First-principles data

crystal	symmetry	method	remark	energy of mixing ΔE_mix (reference states: MgZrNi2 and MgHfNi2, both in space group Fm-3m) [meV per atom]
orthorhombic Ni6Zr2HfMg3	#71	rev-vdW-DF2	doubtful: it includes the strain energy of another functional's geometry	0.314